- a free-standing (001) film of 6 cation layers cut from monoclinic (P21/c) HfO2, at +3% biaxial strain, bare: r²SCAN+rVV10 (remark: not checked against measurements) mean bond length of surface oxygen with 2 cation neighbours 2.04 Å, mean Bader charge of 2-coordinate oxygen at the surface -1.29 e, mean bond length of surface oxygen with 3 cation neighbours 2.09 Å, mean Bader charge of 3-coordinate oxygen at the surface -1.31 e